First-principles data

Q: What does HSE06 hybrid DFT give for a (100)-oriented BaAlSiF surface [P4/nmm] (12.6 Å thin film)?
A: The ionization energy is 3.39 eV.

Q: What does PBEsol+D3(BJ) give for a (001)-oriented KBH₄ surface [P4₂/nmc] (6.5 Å thin film)?
A: The calculated lowest direct band-gap energy E_dir is 5.814 eV.

Task: estimate the MS-PBEl result for O incorporated on the Se sublattice in Sb₂Se₂Te [R-3m] (sublattice concentration 1/14).
Answer: calculated largest Eg near the Fermi energy 0.623 eV and calculated energy of the lowest unoccupied state relative to the highest occupied state 0.623 eV

Q: What does r2SCAN meta-GGA give for SrBiO₃ [R3]?
A: The single-crystal elastic constant C44 is 41.18 GPa, the ν_VRH is 0.329, the longitudinal wave speed cL in a polycrystal is 4.566 km s⁻¹, the speed of sound (shear waves, polycrystal) is 2.304 km s⁻¹ and the elastic Debye temperature θD is 301.9 K.

Task: estimate the mBEEF result for Hf₂Ta₃V₂C₇ [R3m].
Answer: average DOS within approximately ±0.4 eV of the Fermi level 0.345 states/eV per atom

Task: estimate the HSE06 hybrid DFT result for Ag incorporated on the Ir sublattice in Y₄IrIn [F-43m] (sublattice concentration 1/4).
Answer: substitution energy E_sub 1.80 eV

Task: estimate the PET-OMat-S (machine-learned potential) result for Y₅Bi₄Te [I4/m].
Answer: average volume per atom 31.4 A^3/atom

Q: What does HSE06 hybrid DFT give for Au incorporated on the Zn sublattice in zinc-blende ZnS [F-43m] (Au doping level: 3.7%)?
A: The net spin magnetisation per cell is 1 μB and the maximum site-projected spin moment is 0.267 μB.